Simulation summary

[PET-OMat-S (machine-learned potential)] Ca2MgCo2 in #71: Voigt–Reuss–Hill shear modulus = 25.86 GPa, VRH Young's modulus = 66.32 GPa, Poisson's ratio from the Hill-averaged bulk and shear moduli = 0.282, isotropic aggregate VP = 4.895 km/s, polycrystalline transverse sound velocity = 2.696 km/s, elastic Debye temperature θD = 325.5 K
[MACE-MPA-0 (machine-learned potential)] Li5PS in #123: Voigt–Reuss–Hill shear modulus = 31.25 GPa, VRH Young's modulus = 74.90 GPa, second-order elastic constant C11 = 90.25 GPa, second-order elastic constant C12 = 1.38 GPa, second-order elastic constant C13 = 30.53 GPa, second-order elastic constant C33 = 67.29 GPa
[PBEsol] Ga4NP2As in #6: Voigt–Reuss–Hill shear modulus = 52.95 GPa, VRH Young's modulus = 133.2 GPa, Poisson's ratio from the Hill-averaged bulk and shear moduli = 0.258, Vickers hardness HV from an empirical formula = 7.995 GPa, isotropic aggregate VP = 5.748 km/s, polycrystalline transverse sound velocity = 3.284 km/s
[MACE-MPA-0 (machine-learned potential)] Nb3Ru5Cu4 in Pmmm: Voigt–Reuss–Hill shear modulus = 74.13 GPa, VRH Young's modulus = 201.3 GPa, Poisson's ratio from the Hill-averaged bulk and shear moduli = 0.358, isotropic aggregate VP = 5.742 km/s, polycrystalline transverse sound velocity = 2.703 km/s, elastic Debye temperature θD = 374.4 K
[Stillinger-Weber (force field)] ordered Cd0.8Hg0.2S0.6Te0.4 in #8: Voigt–Reuss–Hill shear modulus = 27.62 GPa, VRH Young's modulus = 70.46 GPa, Poisson's ratio from the Hill-averaged bulk and shear moduli = 0.276, isotropic aggregate VP = 3.884 km/s, polycrystalline transverse sound velocity = 2.162 km/s, elastic Debye temperature θD = 235.6 K
[r2SCAN] KLuTe4 in #125: Voigt–Reuss–Hill shear modulus = 18.31 GPa, VRH Young's modulus = 45.62 GPa, second-order elastic constant C11 = 66.60 GPa, second-order elastic constant C12 = 44.90 GPa, second-order elastic constant C13 = 9.59 GPa
[PET-MAD-S 1.6 (machine-learned potential)] Hf4NbC4 in #87: Voigt–Reuss–Hill shear modulus = 141.9 GPa, VRH Young's modulus = 340.6 GPa, second-order elastic constant C11 = 396.4 GPa, second-order elastic constant C12 = 90.75 GPa, second-order elastic constant C13 = 71.34 GPa, second-order elastic constant C33 = 441.9 GPa
[SevenNet-0+D3(BJ) (machine-learned potential)] ScAl3S4F4 in #156: Voigt–Reuss–Hill shear modulus = 13.67 GPa, VRH Young's modulus = 35.53 GPa, second-order elastic constant C11 = 64.65 GPa, second-order elastic constant C12 = 26.44 GPa, second-order elastic constant C13 = 15.52 GPa, second-order elastic constant C33 = 36.31 GPa
[EAM (force field)] TiCu6Al6 in #71: Voigt–Reuss–Hill shear modulus = 23.53 GPa, VRH Young's modulus = 64.68 GPa, Poisson's ratio from the Hill-averaged bulk and shear moduli = 0.374, isotropic aggregate VP = 4.854 km/s, polycrystalline transverse sound velocity = 2.175 km/s, elastic Debye temperature θD = 295.0 K
[SevenNet-0+D3(BJ) (machine-learned potential)] Sr3Sc4O9 in #146: Voigt–Reuss–Hill shear modulus = 60.61 GPa, VRH Young's modulus = 157.6 GPa, second-order elastic constant C11 = 230.9 GPa, second-order elastic constant C12 = 101.8 GPa, second-order elastic constant C13 = 67.42 GPa, second-order elastic constant C33 = 249.4 GPa
[MACE-MPA-0+D3(BJ) (machine-learned potential)] Mg3Cd2ZnS6 in #156: Voigt–Reuss–Hill shear modulus = 17.32 GPa, VRH Young's modulus = 47.44 GPa, second-order elastic constant C11 = 84.21 GPa, second-order elastic constant C12 = 51.22 GPa, second-order elastic constant C13 = 43.75 GPa, second-order elastic constant C33 = 98.86 GPa
[PET-OMat-S (machine-learned potential)] Fe3AlGe2 in #191: Voigt–Reuss–Hill shear modulus = 81.31 GPa, VRH Young's modulus = 203.8 GPa, second-order elastic constant C11 = 286.8 GPa, second-order elastic constant C12 = 117.3 GPa, second-order elastic constant C13 = 37.59 GPa, second-order elastic constant C33 = 286.0 GPa
[PBEsol] ordered HfSi0.5Ge0.5O4 in #119: Voigt–Reuss–Hill shear modulus = 100.3 GPa, VRH Young's modulus = 262.1 GPa, second-order elastic constant C11 = 408.9 GPa, second-order elastic constant C12 = 81.20 GPa, second-order elastic constant C13 = 148.8 GPa
[MACE-MPA-0 (machine-learned potential)] CaLa2SiO6 in #148: Voigt–Reuss–Hill shear modulus = 50.05 GPa, VRH Young's modulus = 134.2 GPa, second-order elastic constant C11 = 224.1 GPa, second-order elastic constant C12 = 89.82 GPa, second-order elastic constant C13 = 94.78 GPa, second-order elastic constant C33 = 261.3 GPa
[PET-OMAD-S (machine-learned potential)] PbCd2SnSe4 in #5: Voigt–Reuss–Hill shear modulus = 22.96 GPa, VRH Young's modulus = 60.74 GPa, maximum phonon frequency at Γ (simulation cell) = 154.3 cm-1, relative energy vs. Pmmm ordering = -24.87 meV/atom, Poisson's ratio from the Hill-averaged bulk and shear moduli = 0.323, isotropic aggregate VP = 3.473 km/s
[BEEF-vdW] SnO2 in #122: Voigt–Reuss–Hill shear modulus = 5.47 GPa, VRH Young's modulus = 14.60 GPa, second-order elastic constant C11 = 31.66 GPa, second-order elastic constant C12 = 3.56 GPa, second-order elastic constant C13 = 12.70 GPa [lab value: SnO2 (P42/mnm): Young's modulus = 263 GPa (298 K); SnO2 (cassiterite (rutile structure), P42/mnm): shear modulus = 101.8 GPa (298 K, isotropic average)]
[PET-OMat-S (machine-learned potential)] Nb3BC3 in Imm2: Voigt–Reuss–Hill shear modulus = 113.9 GPa, VRH Young's modulus = 299.7 GPa, Poisson's ratio from the Hill-averaged bulk and shear moduli = 0.315, isotropic aggregate VP = 7.675 km/s, polycrystalline transverse sound velocity = 3.988 km/s, elastic Debye temperature θD = 601.5 K
[SevenNet-0 (machine-learned potential)] Pt3Rh2Al in #65: Voigt–Reuss–Hill shear modulus = 46.66 GPa, VRH Young's modulus = 129.1 GPa, Poisson's ratio from the Hill-averaged bulk and shear moduli = 0.384, isotropic aggregate VP = 4.013 km/s, polycrystalline transverse sound velocity = 1.744 km/s, elastic Debye temperature θD = 239.1 K
[PET-OMat-S (machine-learned potential)] Ti2FeCu9 in #123, in the unit cell of Ti2FeNi9: Voigt–Reuss–Hill shear modulus = 46.24 GPa, VRH Young's modulus = 129.5 GPa, second-order elastic constant C11 = 242.2 GPa, second-order elastic constant C12 = 204.0 GPa, second-order elastic constant C13 = 204.0 GPa, second-order elastic constant C33 = 232.8 GPa
[PET-OMAD-S (machine-learned potential)] Sr3Au2Sn3Pb in #2, 0% unlike-species pairs, P1 ordering: Voigt–Reuss–Hill shear modulus = 21.76 GPa, VRH Young's modulus = 56.28 GPa, maximum phonon frequency at Γ (simulation cell) = 165.6 cm-1, relative energy taking the Cm atomic ordering with 33% unlike-species pairs as zero = -0.198 meV/atom, Poisson's ratio from the Hill-averaged bulk and shear moduli = 0.293, isotropic aggregate VP = 3.050 km/s
[MACE-MPA-0 (machine-learned potential)] LaTlS2 in #166, in the unit cell of LaTlSe2: Voigt–Reuss–Hill shear modulus = 14.26 GPa, VRH Young's modulus = 36.08 GPa, second-order elastic constant C11 = 59.23 GPa, second-order elastic constant C12 = 15.23 GPa, second-order elastic constant C13 = 11.94 GPa, second-order elastic constant C33 = 39.07 GPa
[rigid-ion Morse (force field)] Zn2MnO3 in P-3m1: Voigt–Reuss–Hill shear modulus = 96.78 GPa, VRH Young's modulus = 243.0 GPa, second-order elastic constant C11 = 294.9 GPa, second-order elastic constant C12 = 105.4 GPa, second-order elastic constant C13 = 95.70 GPa, second-order elastic constant C33 = 307.9 GPa
[SevenNet-l3i5 (machine-learned potential)] Sr2LiAuO4 in #123: Voigt–Reuss–Hill shear modulus = 43.58 GPa, VRH Young's modulus = 110.2 GPa, Poisson's ratio from the Hill-averaged bulk and shear moduli = 0.265, isotropic aggregate VP = 4.628 km/s, polycrystalline transverse sound velocity = 2.617 km/s, elastic Debye temperature θD = 355.7 K
[EAM (force field)] Au4Ag5 in #139: Voigt–Reuss–Hill shear modulus = 32.66 GPa, VRH Young's modulus = 89.95 GPa, second-order elastic constant C11 = 173.1 GPa, second-order elastic constant C12 = 77.71 GPa, second-order elastic constant C13 = 111.4 GPa, second-order elastic constant C33 = 150.0 GPa